Computed values

formula  space group  case  theory  result
WO3  I23  -  DFT (r2SCAN)  magnetic moment 0.00 Bohr magnetons per atom
NiTi3O7  P21/m  no spin  hybrid DFT (HSE06)  average volume per atom 13.1 Å³ per atom
Co1 H8 Ni3  Pm-3m  -  linear response in PBEsol  dimensionless e-ph coupling constant 0.28
Br2 Ru1  P-3m1  carriers: holes  PBEsol, with HSE06's band energies  μh (best axis, full matrix elements) 36 cm² V⁻¹ s⁻¹; basal-plane hole mobility (tetragonal, trigonal or hexagonal crystal) 36 cm² V⁻¹ s⁻¹; μh along c (tetragonal, trigonal or hexagonal) 26 cm² V⁻¹ s⁻¹; weighted mobility of holes 520 cm² V⁻¹ s⁻¹; hole momentum relaxation time 28 fs; absolute value of the Seebeck coefficient S at p = 10¹⁸ cm⁻³ (p-type, same model) 650 μV/K
Sc1 Se2 Tb1 (01-18)  R-3m  -  DFT (r2SCAN)  surface energy 0.57 J/m2
Bi1 In1 S3  Pnma  -  r²SCAN+rVV10  E_f -0.62 eV per atom
EuTa2WS6  Amm2  -  DFT (r2SCAN)  mass density 7.04 g/cm3; ΔE vs. competing phases 8 meV/atom; E_coh per atom 5.79 eV per atom
Sc3SnN  Pm-3m  (100) surface  DFT (PBEsol)  surface energy 1.31 J/m2